DFT results

Calculations on a Zn atom (bonded to 4 O and 1 H; to 4 O without the defect; 1.79 Å from the defect) at an O vacancy holding one H (charge +1; as H on metal; the missing O was bonded to 1 Ga and 2 Zn; nearest metals Ga at 1.7 Å, Zn at 1.8 Å, Zn at 2.4 Å, Zn at 3.3 Å and Zn at 3.4 Å) in low-density amorphous InGaZnO4 (5.53 g/cm³) with LAK on r²SCAN geometries (remark: such values missed their lab check; a learned potential made the glass) yield a nuclear quadrupole coupling constant C_Q of ⁶⁷Zn of -11.0 MHz.